Computed values

With r²SCAN+U, we obtain for Li6Mn5O12 [P-31m] (remark: the magnetic order is undecided) a largest atomic moment of 4.08 μB, a magnetisation of 0.27 T and a lead of parallel spins over the best other order of -24 meV per magnetic atom.
Calculations on K4Cu3O6 [Cm, monoclinic] with r²SCAN yield a formation energy of -1.20 eV per atom.
When Mg2C3 (Pnnm) is measured, the density is 2.204 g/cm³ (X-ray). Calculations on alpha-Mg2C3 with r²SCAN yield a density of 2.24 g/cm³, an energy above competing phases of 59 meV/atom and a cohesive energy of 5.19 eV/atom.
With GGA-PBE, we obtain for Ti3TaNb4 [Im-3m, cubic] a formation energy of 0.06 eV per atom.
With r²SCAN, we obtain for Co2Ni7H [P-31m] a volume of 9.7 Å³ per atom.
With an optimally tuned hybrid with spin-orbit coupling, we obtain for CsBaSb [P4/nmm, tetragonal] a calculated band gap of 1.98 eV.
In the lab, CaCr2O4 (β, Pnma) shows a density of 4.87 g/cm³. With r²SCAN+U, we obtain for spinel CaCr2O4 a density of 4.21 g/cm³.
With GGA-PBE, we obtain for ScCo5 [P6/mmm, hexagonal] a volume of 13.0 Å³ per atom.
With a test of r²SCAN's magnetic order (no splitting calculated), we obtain for SrOsOF4 [C2/c] a mean altermagnetic splitting in HSE06 of 0.000 eV.
Calculations on Sn2OF5 [C2/m, monoclinic] with GGA-PBE yield a calculated least direct gap of 2.64 eV.
Calculations on Rb3NaPd2H4 [P21/m, monoclinic] with r²SCAN yield a calculated band gap of 0.81 eV.
Calculations on CsAlI4 [P63mc] with r²SCAN+rVV10 yield a magnetic moment of 0.00 μB per atom.
As measured, SiP2 (phase not stated) has a band gap of 2.0 eV. Calculations on cubic SiP2 with r²SCAN yield a calculated band gap of 0.00 eV.
With r²SCAN, we obtain for BaMo2As2 [I4/mmm] a volume of 22.3 Å³ per atom.
Calculations on HfWNi2Ir4 [Amm2] with r²SCAN yield a formation energy of -0.47 eV per atom.
Calculations on Ti2CuN [P63/mmc] with r²SCAN yield a volume of 12.4 Å³ per atom.
Calculations on Al(HF2)3 [P6322] with GGA-PBE yield a volume of 12.2 Å³ per atom.
Calculations on BaZr(AsO4)2 [P-3m1, trigonal] with r²SCAN yield a formation energy of -2.37 eV per atom.
As measured, MgTe (P63mc) has a formation enthalpy of -209.2 kJ/mol, or -1.084 eV/atom (wurtzite, 298 K). With r²SCANh, we obtain for wurtzite MgTe [P63mc, hexagonal] a formation energy of -1.11 eV per atom.
Calculations on ZnVF4 [Cmmm, orthorhombic] with r²SCAN+U yield a largest atomic moment of 2.28 μB, a magnetisation of 0.00 T and a lead of parallel spins over the best other order of -15 meV per magnetic atom.
Calculations on Cs2Ge2O3 [I213, cubic] with GW (G₀W₀@HSE06) yield a calculated band gap of 3.55 eV.
Calculations on Fe3Co2Ga [P4mm] with r²SCAN yield a volume of 11.6 Å³ per atom.
With r²SCAN+D4, we obtain for Si2H5Cl [Cmc21, orthorhombic] a density of 1.20 g/cm³ and an energy above competing phases of 35 meV/atom.
With r²SCAN, we obtain for Ca2CoAlO5 [C2] (remark: the magnetic order is undecided) a largest atomic moment of 2.80 μB, a magnetisation of 0.22 T and a lead of parallel spins over the best other order of 0.0 meV per magnetic atom.